* (001)-oriented HfTiN2 surface (P4/mmm): r²SCAN (remark: on the TiN side of (001), with the saddle 0.57 eV below the gas) Ea(H2O(g) dissociative adsorption, r2SCAN) 0.00 eV
* (221)-oriented Hf8C3N2 surface (C2/m): r²SCAN (remark: on (221), with the saddle 0.76 eV below the gas) Ea(H2O(g) dissociative adsorption, r2SCAN) 0.00 eV
* Cd2Sn2Sb3As (C2), (11-1) surface: r²SCAN (remark: on the CdSnSbAs side of (11−1), nearest to Sb and Sn) Ea(H2O(g) dissociative adsorption, r2SCAN) 0.40 eV, activation barrier Ea for H2O(ads) dissociation calculated with the r2SCAN functional 0.98 eV, H2O dissociation TS energy (r2SCAN) 0.4 eV, dissociative chemisorption energy of H2O with fragments on neighbouring sites at the r²SCAN level -0.33 eV
* tantalum monoboride (TaB) (Cmcm), (111) surface plane: r²SCAN (remark: on (111), with the saddle 0.64 eV below the gas) Ea(H2O(g) dissociative adsorption, r2SCAN) 0.00 eV
* (110)-oriented CsCl-type TiOs surface: r²SCAN (remark: on (110), with the saddle 0.51 eV below the gas) Ea(H2O(g) dissociative adsorption, r2SCAN) 0.00 eV
* (01-15)-oriented eta-Hf3N2 surface (R-3m): r²SCAN (remark: on (01−15), with the saddle 0.67 eV below the gas) Ea(H2O(g) dissociative adsorption, r2SCAN) 0.00 eV
* Y3MgZn4 (P4/mmm), (110) surface: r²SCAN (remark: on (110), with the saddle 0.77 eV below the gas) Ea(H2O(g) dissociative adsorption, r2SCAN) 0.00 eV
* (001)-oriented Sr3Cu2Ga3 surface (C2/m): r²SCAN (remark: on the Sr side of (001), with the saddle 0.67 eV below the gas) Ea(H2O(g) dissociative adsorption, r2SCAN) 0.00 eV